{"formula": "rhombohedral CsRhSe₂", "sg": "No. 160", "xc": "MS-PBEl", "CBM effective mass [m_e]": 0.42}
{"formula": "monoclinic Sr₆Se₂TeS₃", "sg": "No. 8", "xc": "HSE06", "remark": "doubtful", "CBM effective mass [m_e]": 0.39}